First-principles data

1. (111) face of silicon with one hydrogen atom chemisorbed on each outermost atom, band of the Si-Si stretch of Si bonded to three C and Si (mixed with the motion of the slab's own bonds; one mode per cell) at the reacting site after the step Si-H* + SiMe3(NMe2) → Si-SiMe3* + HNMe2, slab model with a cell area of 1.2 nm²: DFT (PBEsol) (remark: not checked against measurements; the product may have lower forms; less sure, as it couples to atoms that were held) infrared intensity (per cell, field normal to the surface) 0.4 km/mol
2. second transition state in the aqueous cleavage of the Si-O bond of Si(OH)2F-OSiH3 (a cluster model of SiO2) by water (helped by acetic acid), 3 further explicit waters, etchant at 1 mol/L, associative path; at this point: 2 H transfers: ωB97M-V/SMD//B3LYP-D4 Si-O Wiberg bond order (bond to the leaving group) 0.68, intrinsic atomic orbital charge on the central Si 1.92 e, intrinsic atomic orbital charge on the leaving O -1.02 e